Simulation summary

Compound	Functional	Remark	Result
MgSTe (Te content 68.75%)/gallium antimonide, coherently strained to (110)-oriented GaSb	HSE06 with spin–orbit coupling	-	barrier height for holes going from MgS0.3125Te0.6875 to GaSb -1.669 eV; calculated Eg(MgS0.3125Te0.6875) 2.735 eV; calculated Eg(GaSb) 0.593 eV
Mg0.3125Zn0.6875O/ZnO on GaN(10−10)	HSE06 with spin–orbit coupling	this method failed a lab check: barrier for holes	barrier height for holes going from Mg0.3125Zn0.6875O to ZnO -0.264 eV
Ba0.5Sr0.5HfO3/barium zirconate, coherently strained to (001)-oriented BaZrO3	a dielectric-dependent hybrid with spin–orbit coupling	-	barrier height for holes going from Ba0.5Sr0.5HfO3 to BaZrO3 -0.100 eV; calculated Eg(Ba0.5Sr0.5HfO3) 5.913 eV; calculated Eg(BaZrO3) 5.163 eV
β-AlGaO3/β-Al1.5Ga0.5O3 on β-AlGaO3(010)	a dielectric-dependent hybrid with spin–orbit coupling	this method failed a lab check: barrier for holes	barrier height for holes going from β-AlGaO3 to β-Al1.5Ga0.5O3 0.115 eV
La0.5Y0.5Ga0.25In0.75O3/LaScO3 on La0.5Y0.5Ga0.25In0.75O3(001)	a dielectric-dependent hybrid with spin–orbit coupling	-	barrier height for holes going from La0.5Y0.5Ga0.25In0.75O3 to LaScO3 0.128 eV; calculated Eg(La0.5Y0.5Ga0.25In0.75O3) 4.940 eV; calculated Eg(LaScO3) 6.186 eV
germanium/HgZnSe (Hg content 6.25%), coherently strained to (110)-oriented GaAs	HSE06 with spin–orbit coupling	-	barrier height for holes going from Ge to Hg0.0625Zn0.9375Se 1.396 eV; calculated Eg(Ge) 0.711 eV; calculated Eg(Hg0.0625Zn0.9375Se) 2.078 eV
CdSeTe (Te content 18.75%)/GaAsSb (Sb content 81.25%), coherently strained to (110)-oriented GaSb	HSE06 with spin–orbit coupling	-	barrier height for holes going from CdSe0.8125Te0.1875 to GaAs0.1875Sb0.8125 -1.134 eV; calculated Eg(CdSe0.8125Te0.1875) 1.202 eV; calculated Eg(GaAs0.1875Sb0.8125) 0.312 eV
lead titanate/potassium tantalate, coherently strained to (001)-oriented SrTiO3	a dielectric-dependent hybrid with spin–orbit coupling	-	barrier height for holes going from PbTiO3 to KTaO3 1.311 eV; calculated Eg(PbTiO3) 2.410 eV; calculated Eg(KTaO3) 3.854 eV
La0.5Bi0.5AlO3/lanthanum aluminate, coherently strained to (001)-oriented LaAlO3	a dielectric-dependent hybrid with spin–orbit coupling	-	barrier height for holes going from La0.5Bi0.5AlO3 to LaAlO3 0.457 eV; calculated Eg(La0.5Bi0.5AlO3) 4.157 eV; calculated Eg(LaAlO3) 5.680 eV
β-Al1.5In0.25Ga0.25O3/β-(Al0.25Ga0.75)2O3, coherently strained to (001)-oriented β-Al1.5In0.25Ga0.25O3	a dielectric-dependent hybrid with spin–orbit coupling	this method failed a lab check: barrier for holes	barrier height for holes going from β-Al1.5In0.25Ga0.25O3 to β-(Al0.25Ga0.75)2O3 -0.269 eV
AlPSb (Sb content 43.75%)/ZnCdSe (Zn content 18.75%), coherently strained to (110)-oriented InP	HSE06 with spin–orbit coupling	-	barrier height for holes going from AlP0.5625Sb0.4375 to Zn0.1875Cd0.8125Se 0.798 eV; calculated Eg(AlP0.5625Sb0.4375) 1.389 eV; calculated Eg(Zn0.1875Cd0.8125Se) 1.460 eV
Sr0.5Pb0.5HfO3/lead metastannate, coherently strained to (001)-oriented Sr0.5Ca0.5Hf0.75Sn0.25O3	a dielectric-dependent hybrid with spin–orbit coupling	-	barrier height for holes going from Sr0.5Pb0.5HfO3 to PbSnO3 0.317 eV; calculated Eg(Sr0.5Pb0.5HfO3) 4.126 eV; calculated Eg(PbSnO3) 3.043 eV
KNbO3/PbHfO3 on SrHf0.5Ti0.5O3(001)	a dielectric-dependent hybrid with spin–orbit coupling	-	barrier height for holes going from KNbO3 to PbHfO3 -0.695 eV; calculated Eg(KNbO3) 2.889 eV; calculated Eg(PbHfO3) 3.058 eV
In0.0625Ga0.9375N/Al0.25Ga0.75N on GaN(0001)	HSE06 with spin–orbit coupling	this method failed a lab check: barrier for holes	barrier height for holes going from In0.0625Ga0.9375N to Al0.25Ga0.75N 0.260 eV
β-(Al0.75Ga0.25)2O3/β-(Al0.625Ga0.375)2O3, coherently strained to (−201)-oriented β-Al0.75Ga1.25O3	a dielectric-dependent hybrid with spin–orbit coupling	this method failed a lab check: barrier for holes	barrier height for holes going from β-(Al0.75Ga0.25)2O3 to β-(Al0.625Ga0.375)2O3 -0.106 eV
β-(Al0.75In0.25)2O3/β-Al1.25In0.5Ga0.25O3, coherently strained to (−201)-oriented β-Al1.25In0.5Ga0.25O3	a dielectric-dependent hybrid with spin–orbit coupling	this method failed a lab check: barrier for holes	barrier height for holes going from β-(Al0.75In0.25)2O3 to β-Al1.25In0.5Ga0.25O3 -0.149 eV